Computed values

Crystal & Space group & System & Functional & Surface energy per unit area [J m⁻²] \\
\hline
Ta$_2$Se$_3$ & P2$_1$/m & (010) face, 6.7 Å thick film & PBEsol & 1.0 \\